Relaxed structures from a DFT study of the reaction SiH3CH3* → SiH2CH3* + H* on Si-terminated tetragonal MoSi2(112) precovered with 8.1 Cl per nm²

They can include metastable forms and reference structures, such as a clean host or a free molecule. Learned potentials proposed many of the starting structures, and made any amorphous part.

A slab (Cl10Mo24Si60), relaxed in rev-vdW-DF2 with the first 48 atoms held:
94
Lattice="12.8556 0 0 -3.222 9.6417 0 0 0 27.5" pbc="T T F"
Si 3.178 3.18 6
Si 9.606 3.18 6
Si -0.039 6.394 6
Si 6.389 6.394 6
Si 3.172 9.608 6
Si 9.6 9.608 6
Si 5.609 2.397 6.673
Si 12.036 2.397 6.673
Si 2.392 5.611 6.673
Si 8.82 5.611 6.673
Si -0.825 8.825 6.673
Si 5.603 8.825 6.673
Mo 1.581 1.583 7.321
Mo 8.009 1.583 7.321
Mo 4.793 4.797 7.321
Mo 11.22 4.797 7.321
Mo 1.576 8.011 7.321
Mo 8.004 8.011 7.321
Si 3.982 0.769 7.968
Si 10.41 0.769 7.968
Si 0.765 3.983 7.968
Si 7.193 3.983 7.968
Si 3.977 7.197 7.968
Si 10.404 7.197 7.968
Si 3.196 3.199 8.641
Si 9.624 3.199 8.641
Si -0.02 6.413 8.641
Si 6.407 6.413 8.641
Si 3.191 9.627 8.641
Si 9.619 9.627 8.641
Mo 5.597 2.385 9.289
Mo 12.024 2.385 9.289
Mo 2.38 5.599 9.289
Mo 8.808 5.599 9.289
Mo -0.836 8.813 9.289
Mo 5.591 8.813 9.289
Si 1.57 1.571 9.937
Si 7.997 1.571 9.937
Si 4.781 4.785 9.937
Si 11.209 4.785 9.937
Si 1.564 7.999 9.937
Si 7.992 7.999 9.937
Si 4 0.787 10.609
Si 10.428 0.787 10.609
Si 0.784 4.001 10.609
Si 7.212 4.001 10.609
Si 3.995 7.215 10.609
Si 10.423 7.215 10.609
Mo -0.027 6.407 11.235
Mo 6.402 6.407 11.233
Mo 3.201 3.187 11.272
Mo 9.619 3.183 11.258
Mo 3.172 9.604 11.277
Mo 9.6 9.614 11.272
Si 12.038 2.366 11.845
Si 5.629 2.387 11.875
Si 2.355 5.597 11.887
Si 8.793 5.579 11.887
Si -0.882 8.889 11.887
Si 5.544 8.875 11.881
Si 11.227 4.868 12.525
Si 1.746 7.928 12.548
Si 8.186 7.94 12.542
Si 4.834 4.822 12.56
Si 8.055 1.629 12.747
Si 1.614 1.603 12.778
Mo 4.035 0.824 13.187
Mo 10.425 0.817 13.209
Mo 0.769 4.022 13.165
Mo 7.219 4.029 13.177
Mo 4.05 7.13 13.234
Mo -2.365 7.164 13.21
Si 6.402 0.208 13.834
Si 3.26 3.151 13.817
Si -0.09 0.382 13.865
Si 6.373 7.968 13.939
Si -0.055 8.075 13.986
Si 11.701 2.863 14.23
Si 9.331 3.002 14.429
Si 8.946 5.511 14.44
Si 5.761 2.471 14.535
Si 2.612 5.354 14.484
Si -0.394 5.832 14.513
Si 6.005 5.745 14.563
Cl 3.463 8.402 15.425
Cl 9.973 8.516 15.36
Cl 6.619 9.407 15.535
Cl 0.158 9.61 15.552
Cl 9.096 2.584 16.491
Cl 8.803 5.842 16.493
Cl 5.571 2.288 16.604
Cl 2.434 5.382 16.557
Cl -0.79 5.667 16.558
Cl 5.629 5.763 16.606
